Cd6PAs3 (space group R-3m, No. 166) / PBEsol / lattice constant a: 8.789 Å / unit-cell parameter c: 11.07 Å / mass density: 6.256 g/cm³ / average nearest-neighbor distance: 2.675 Å
RhPtCuAl (space group F-43m, No. 216) / PBEsol / lattice constant a: 6.041 Å / mass density: 11.70 g/cm³ / average nearest-neighbor distance: 2.616 Å / shortest Pt nearest-neighbour distance: 2.616 Å / maximum distance from Pt to its first-shell neighbors: 2.616 Å